Calculated properties

Formula & Space group & Case & Functional & Remark & Step dipole moment per period (positive if it lowers the work function) [D] \\
\hline
nickel silicide (NiSi2) & - & densely packed step exposing a triangular microfacet (step B) on the (111) facet, C1 (fluorite) structure, non-reconstructed stepped (331) surface, whole Si-Ni-Si sandwich outermost, stoichiometric one-layer steps between 7.7 Å terraces, energetically most favourable edge in PBEsol halfway between the chemical potential limits, edge coordination down to 6 at Ni & LDA on rescaled PBEsol geometries & such dipoles came out smaller than the few measured ones & -0.154 \\
Rh & Fm-3m & step along [010] on the (100) surface, unreconstructed, one layer high, from the vicinal (401) surface with terraces 7.5 Å wide & RPBE on rescaled PBEsol geometries & such dipoles came out smaller than the few measured ones & 0.214 \\
Mo & Im-3m, #229 & step running along the [1-10] direction on the (110) facet, non-reconstructed (3 3 -2) vicinal slab, 1 ML step height, 4.7 Å terrace width & DFT (PBEsol) & such dipoles came out smaller than the few measured ones & 0.364 \\